First-principles data

r2SCAN run on Si(110)–ZrPd3 interface finished: γ_int = 0.74 J/m²
r2SCAN+rVV10 run on P2/c InNbO4(010) on R-3c AlF3(01-12) finished: work of separation = 0.91 J/m², closest atomic contact across the interface = 2.01 Å, interface dipole = -3.00 eV
r2SCAN run on crystalline Hf3WN4 deposited on ZrO2, with 7 interfacial O atoms per nm² (remark: a learned potential made the glass; this method failed its lab check) finished: eWF = 4.102 eV
r2SCAN with hybrid band edges run on GaAs–Ta0.6Hf0.4O2.3 interface (remark: a learned potential made the glass; this method failed its lab check) finished: CBO (Ta0.6Hf0.4O2.3 relative to GaAs) = 1.316 eV, VBO (GaAs relative to Ta0.6Hf0.4O2.3) = 3.085 eV
r2SCAN+rVV10 run on Cr(110) on SiO2(100) (rutile structure) (remark: the interface didn't stay intact) finished: interface spacing = 1.23 Å
dielectric-dependent PBE0 run on amorphous Y0.9B0.1O1.5 on GaN (remark: a learned potential made the glass) finished: computed electronic band gap of the insulating layer = 5.947 eV
r2SCAN+rVV10 run on TiO2(112) [I4_1/amd] covered by V(110) finished: closest atomic contact across the interface = 1.93 Å, interface dipole = -0.44 eV
r2SCAN+rVV10 with HSE06 band edges run on hexagonal La(0001)/Cs2PtC2(10-10) contact (remark: this method failed a lab check: a barrier's change between two metals on one substrate) finished: barrier height ΦBn = 1.04 eV, barrier height ΦBp = 0.48 eV